DFT results

- ceria (CeO2): HSE calculated largest gap near E_F 3.595 eV, calculated E_gap (HOMO-LUMO) 3.595 eV; vs observed: band gap = 3.2 eV (cubic)
- K2H6SnO6 (R-3), Ca atom occupying a K lattice site (CaK), sublattice concentration 1/8: GGA-PBEsol (remark: doubtful: it relaxed to a cell whose proportions differ from the given one's by over 8%) calculated largest gap near E_F 3.444 eV, calculated E_gap (HOMO-LUMO) 0.000 eV